First-principles data

trigonal Li2NiO2 [P-3m1, No. 164] was studied in LDA (VWN), where its net moment equals 0.40 μB/atom.
CsCl-type nickel monoaluminide was studied in HSE06, where its density of states within about 0.4 eV of the Fermi level equals 0.305 states/eV per atom.
The (100) surface of tetragonal Ta5Mo4 [I4/mmm, No. 139] (9.6-Å-thick slab) was studied in r2SCAN, where its work function equals 4.01 eV.
Si replacing P in monoclinic ScAgP2O7 [C2, No. 5] (on 1 of 6 sublattice sites) was studied in PBEsol, where its net spin moment of the cell equals 1 μB and its largest spin moment on one atom equals 0.218 μB.